First-principles data

| Crystal | Space group | Theory | Remark | Heat of formation [eV atom⁻¹] |
|---|---|---|---|---|
| ScV2Ga4 | I4/mmm | r2SCAN+D3(BJ)-ATM | doubtful: it includes the strain energy of another functional's geometry | -0.49 |